PBE predicts that In3Al3P5As in Pmm2 has a crystal density of 3.797 g/cm³, an average distance from each atom to its closest neighbor of 2.450 Å, an a of 4.064 Å, a lattice parameter b of 12.22 Å, a unit cell dimension c of 5.768 Å and an average nearest-neighbor distance at the 4-coordinate In site of 2.573 Å.
PBE gives spinel cobalt(II) orthosilicate (ferromagnetic (001) sheets with alternating magnetization) a crystal density of 5.109 g/cm³ and an average distance from each atom to its closest neighbor of 1.786 Å. Experimentally, Co2SiO4 (γ (spinel), Fd-3m) has a density of 5.173 g/cm³ (296 K, X-ray diffraction).
PBEsol gives Cs2AgSbF6 in Fm-3m a crystal density of 5.186 g/cm³, an average distance from each atom to its closest neighbor of 2.428 Å, an a of 9.208 Å and an average nearest-neighbor distance at the 2-coordinate F site of 2.302 Å.
PBEsol gives Zr4SiO10 in R-3m a crystal density of 5.967 g/cm³, an average distance from each atom to its closest neighbor of 2.069 Å, an a of 3.568 Å, a unit cell dimension c of 41.87 Å and an average nearest-neighbor distance at the 8-coordinate Si site of 2.021 Å.
r²SCAN gives ordered ZnTe0.75Se0.25 in P-43m a crystal density of 5.549 g/cm³, an average distance from each atom to its closest neighbor of 2.552 Å, an a of 6.004 Å and an average nearest-neighbor distance at the 4-coordinate Zn site of 2.601 Å.
PBEsol predicts that MgCuAl4O8 in F-43m (ε_[001] = +1%, uniaxial) has a crystal density of 4.044 g/cm³, an average distance from each atom to its closest neighbor of 1.919 Å, a shortest Al–neighbor distance in the first coordination shell of 1.909 Å, a distance from Al to its farthest first-shell neighbor of 1.932 Å and a mean strain normal to the load axis of -0.405 %.
PBE predicts that simple cubic germanium in Pm-3m has a crystal density of 6.066 g/cm³, an average distance from each atom to its closest neighbor of 2.709 Å, an a of 2.709 Å and an average nearest-neighbor distance at the 6-coordinate Ge site of 2.709 Å. When Ge (diamond, Fd-3m) is measured, the density is 5.36 g/cm³ (293 K).
PBE predicts that rock-salt niobium mononitride has a crystal density of 8.229 g/cm³, an average distance from each atom to its closest neighbor of 2.210 Å, an a of 4.419 Å and a shortest distance between niobium and a neighbouring atom of 2.210 Å. As measured, it has a density of 8.47 g/cm³ (cubic, 298 K) and a = 4.388 Å (δ, NaCl type, N-deficient, NbN0.88-NbN0.98).
r²SCAN predicts that ThSb2 in P4/nmm has a crystal density of 8.823 g/cm³, an average distance from each atom to its closest neighbor of 3.187 Å, an a of 4.407 Å, a unit cell dimension c of 9.218 Å and an average distance from the Sb site to its first coordination shell of 3.241 Å. Experiment gives ThSb2 (P4/nmm) a = 4.34, c = 9.15 Å (C38).
PBEsol gives Sn2PbSiO8 in I-4m2 a crystal density of 6.820 g/cm³, an average distance from each atom to its closest neighbor of 1.880 Å, an a of 6.636 Å, a unit cell dimension c of 6.643 Å and an average distance from the Sn site to its first coordination shell of 2.131 Å.
PBEsol predicts that nickel monoaluminide in Pnma has a crystal density of 5.957 g/cm³, an average distance from each atom to its closest neighbor of 2.443 Å, an a of 4.699 Å, a lattice parameter b of 4.104 Å, a unit cell dimension c of 4.954 Å and an average nearest-neighbor distance at the 8-coordinate Al site of 2.527 Å. When NiAl (Pm-3m) is measured, the density is 5850 kg/m³.
r²SCAN+D3(BJ) predicts that antimony sulfochloride in Pnma has a crystal density of 4.163 g/cm³, an average distance from each atom to its closest neighbor of 2.592 Å, an a of 7.948 Å, a lattice parameter b of 3.871 Å, a unit cell dimension c of 9.815 Å and an average nearest-neighbor distance at the 2-coordinate Cl site of 2.791 Å.
PBE gives KNbO3 in C2/m a crystal density of 3.673 g/cm³, an average distance from each atom to its closest neighbor of 2.104 Å, an a of 5.306 Å, a lattice parameter b of 9.796 Å, a unit cell dimension c of 6.350 Å and an interaxial angle β in the conventional cell of 99.56 deg. Experimentally, KNbO3 (Amm2) has a density of 4.64 g/cm³ (298 K).
PBE predicts that BaSc2HfO6 in R32 has a crystal density of 6.141 g/cm³, an average distance from each atom to its closest neighbor of 2.069 Å, an a of 5.735 Å, a unit cell dimension c of 14.29 Å and an average nearest-neighbor distance at the 3-coordinate Hf site of 1.993 Å.
PBE predicts that HfSi2O6 in C2 has a crystal density of 3.766 g/cm³, an average distance from each atom to its closest neighbor of 1.666 Å, an a of 9.901 Å, a lattice parameter b of 5.012 Å, a unit cell dimension c of 5.879 Å and an interaxial angle β in the conventional cell of 91.82 deg.
PBE+D3(BJ) gives BiVTe4 in P-6m2 a crystal density of 7.894 g/cm³, an average distance from each atom to its closest neighbor of 2.923 Å, an a of 3.626 Å, a unit cell dimension c of 14.23 Å and an average nearest-neighbor distance at the 6-coordinate V site of 2.702 Å.
PBE predicts that rock-salt nickel monoxide (-0.8% (110) biaxial strain) (remark: not the ground state) has a crystal density of 6.672 g/cm³, an average distance from each atom to its closest neighbor of 2.091 Å, a shortest Ni–neighbor distance in the first coordination shell of 2.091 Å and a distance from Ni to its farthest first-shell neighbor of 2.109 Å. As measured, unstrained NiO (NaCl type, Fm-3m) has a density of 6.8 g/cm³ (pycnometry).
PBEsol predicts that MgLaNi2S6 in Fm-3m has a crystal density of 4.441 g/cm³, an average distance from each atom to its closest neighbor of 2.412 Å, an a of 8.910 Å and an average nearest-neighbor distance at the 12-coordinate Mg site of 3.150 Å.
PBE predicts that Hf3SiO8 in P2/m has a crystal density of 8.223 g/cm³, an average distance from each atom to its closest neighbor of 1.965 Å, an a of 4.694 Å, a lattice parameter b of 3.147 Å, a unit cell dimension c of 9.456 Å and an interaxial angle β in the conventional cell of 91.53 deg.
PBEsol gives rhombohedral antimony a crystal density of 6.800 g/cm³, an average distance from each atom to its closest neighbor of 2.928 Å, an a of 4.320 Å, a unit cell dimension c of 11.04 Å and an average nearest-neighbor distance at the 6-coordinate Sb site of 3.109 Å. Measurements on Sb (R-3m) find a density of 6.7 g/cm³ (rhombohedral, 293 K) and a = 4.299, c = 11.25 Å (trigonal, hexagonal axes).
PBEsol gives nickel(II) selenide in P63mc a crystal density of 6.389 g/cm³, an average distance from each atom to its closest neighbor of 2.274 Å, an a of 3.550 Å, a unit cell dimension c of 6.557 Å and an average nearest-neighbor distance at the 4-coordinate Ni site of 2.279 Å. As measured, NiSe (phase not stated) has a density of 7.2 g/cm³ (300 K).
PBEsol predicts that InGaO3 in Pnma has a crystal density of 7.311 g/cm³, an average distance from each atom to its closest neighbor of 2.016 Å, an a of 5.348 Å, a lattice parameter b of 7.674 Å, a unit cell dimension c of 5.147 Å and an average nearest-neighbor distance at the 6-coordinate Ga site of 1.996 Å.
PBE predicts that CrMoO6 in P4/mmm has a crystal density of 3.923 g/cm³, an average distance from each atom to its closest neighbor of 1.834 Å, an a of 5.252 Å, a unit cell dimension c of 3.744 Å and an average nearest-neighbor distance at the 6-coordinate Cr site of 1.831 Å.
LDA predicts that HfSe2 in P42/nmc has a crystal density of 8.312 g/cm³, an average distance from each atom to its closest neighbor of 2.629 Å, an a of 4.519 Å, a unit cell dimension c of 6.583 Å and an average nearest-neighbor distance at the 10-coordinate Se site of 3.081 Å. Experiment gives HfSe2 (P-3m1) a density of 7.46 g/cm³.
PBE gives Mg3Cd3Mn2O8 in Pmm2 (remark: not the ground state) a crystal density of 5.810 g/cm³, an average distance from each atom to its closest neighbor of 2.178 Å, an a of 3.158 Å, a lattice parameter b of 9.087 Å, a unit cell dimension c of 6.455 Å and an average nearest-neighbor distance at the 6-coordinate Mn site of 2.252 Å.
r²SCAN predicts that Ag3YBr6 in Fm-3m has a crystal density of 4.503 g/cm³, an average distance from each atom to its closest neighbor of 2.966 Å, an a of 10.96 Å and an average distance from the Ag site to its first coordination shell of 3.647 Å.
rev-vdW-DF2 predicts that ordered Sn0.5Ge0.5S in Cmc21 has a crystal density of 4.565 g/cm³, an average distance from each atom to its closest neighbor of 2.484 Å, an a of 5.659 Å, a lattice parameter b of 5.750 Å, a unit cell dimension c of 11.42 Å and an average distance from the S site to its first coordination shell of 2.512 Å.
PBEsol predicts that In2GaSb3 in Imm2 has a crystal density of 5.655 g/cm³, an average distance from each atom to its closest neighbor of 2.709 Å, an a of 4.514 Å, a lattice parameter b of 13.54 Å, a unit cell dimension c of 6.387 Å and an average nearest-neighbor distance at the 4-coordinate Sb site of 2.766 Å.
PBE predicts that Pb2GeSiO8 in C2/m has a crystal density of 7.644 g/cm³, an average distance from each atom to its closest neighbor of 1.896 Å, an a of 9.411 Å, a lattice parameter b of 6.240 Å, a unit cell dimension c of 4.759 Å and an interaxial angle β in the conventional cell of 91.35 deg.
PBE predicts that SnZnTeSe in R3m has a crystal density of 5.602 g/cm³, an average distance from each atom to its closest neighbor of 2.738 Å, an a of 4.235 Å, a unit cell dimension c of 44.74 Å and an average nearest-neighbor distance at the 3-coordinate Zn site of 2.546 Å.
r²SCAN gives Cs2CdSeSO6 in R-3m (R-3m ordered phase, 100% dissimilar pairs) a crystal density of 4.827 g/cm³, an average distance from each atom to its closest neighbor of 1.966 Å, an a of 5.762 Å and a unit cell dimension c of 42.01 Å.
PBE predicts that CoFe in C2/m has a crystal density of 8.360 g/cm³, an average distance from each atom to its closest neighbor of 2.434 Å, an a of 4.916 Å, a lattice parameter b of 8.033 Å, a unit cell dimension c of 4.894 Å and an interaxial angle β in the conventional cell of 109.3 deg. Measurements on CoFe (phase not stated) find a density of 8031 kg/m³.